crystal	symmetry	theory	result
(ClO2)BF4	Cc	r2SCAN+rVV10	elastic constant (C46) -0.1 GPa
CaNi4As2	P42/mnm	r2SCAN meta-GGA	volume 13.9 Å³ per atom
Na2Sr3NpO6	C2/m	r2SCAN+U	mean Bader charge (Na) 0.86 e; mean Bader charge (Sr) 1.53 e; mean Bader charge (Np) 2.41 e; mean Bader charge (O) -1.45 e
Mg2CrV3O8	R-3	r2SCAN+U	energy of formation -2.68 eV per atom